Calculated properties

Within HSE06 on r2SCAN+rVV10 geometries, a substrate-free ZrO2 film with a thickness of 6 cation layers, cut parallel to the (101) plane of the polar Pca21 crystal (c-axis polarization, 37 Å² cell, 3 H2O added to each surface, 1 H⁺ relocated from the positively poled to the negatively poled surface) (remark: this method missed its lab check; sensitive to the arrangement of H; the k-mesh can miss a band edge) is found to have a bulk-referenced IP on the positive side of the polarization of 6.17 eV.